* HfNbC₂ (P4/mmm, No. 123), neutral C vacancy defect (next to 4 Hf and 2 Nb), 32-atom supercell, elemental reference states: SevenNet-0 (machine-learned potential) E_f 1.33 eV